First-principles data

r2SCAN, quasi-harmonic to first order gives YMo(BO₃)₂ (R3̄) an average linear CTE at 300 K (r2SCAN) of 2.9 ×10⁻⁶ K⁻¹, a r²SCAN mean coefficient of linear thermal expansion (CLTE) between 300 and 1000 K of 4.1 ×10⁻⁶ K⁻¹, a r2SCAN-calculated mean Grüneisen constant at 300 K of 0.57 and a constant-volume thermal pressure coefficient at 300 K from the r2SCAN functional of 1.38 MPa/K. r2SCAN, quasi-harmonic to first order predicts that ScTiCoZn (F4̄3m) has an average linear CTE at 300 K (r2SCAN) of 10.2 ×10⁻⁶ K⁻¹, a r²SCAN mean coefficient of linear thermal expansion (CLTE) between 300 and 1000 K of 10.7 ×10⁻⁶ K⁻¹, a r2SCAN-calculated mean Grüneisen constant at 300 K of 1.31 and a constant-volume thermal pressure coefficient at 300 K from the r2SCAN functional of 3.26 MPa/K.